Simulation summary

[HSE06 hybrid DFT] Be2TeSe in I-42d, interstitial Be (remark: further charges may be stable): trap level Et − Ev (2+/0) = 1.66 eV, trap depth Ec − Et (2+/0) = 1.29 eV, trap level Et − Ev (0/1-) = 2.93 eV, trap depth Ec − Et (0/1-) = 0.02 eV
[r2SCAN with HSE06 band edges] AgMgAsO4 in I-4, #82, oxygen vacancy (remark: further charges may be stable): trap level Et − Ev (1+/0) = 0.98 eV, trap depth Ec − Et (1+/0) = 2.53 eV
[HSE06 hybrid DFT] 10H-carborundum in P3m1, #156, vanadium-on-silicon substitution, Wyckoff 1c, x = 2/3, y = 1/3, z = 0.7: trap level Et − Ev (1+/0) = 1.14 eV, trap depth Ec − Et (1+/0) = 1.76 eV, trap level Et − Ev (0/1-) = 2.17 eV, trap depth Ec − Et (0/1-) = 0.73 eV [lab value: SiC (4H, P63mc): defect level above the valence band 1.4 eV (for V, donor), defect level below the conduction band 0.97 eV (for V, acceptor, V4+/V3+, radiotracer DLTS); SiC (6H, P63mc): defect level below the conduction band 1480 meV (single crystal, for V, donor, h site, photoinduced transient spectroscopy), defect level above the valence band 2.4 eV (for V, acceptor)]
[r2SCAN+rVV10 with HSE06 band edges] Zn2SnSe4 in I-4, Zn on Sn's site (remark: further charges may be stable): trap level Et − Ev (1-/2-) = 0.93 eV, trap depth Ec − Et (1-/2-) = 0.84 eV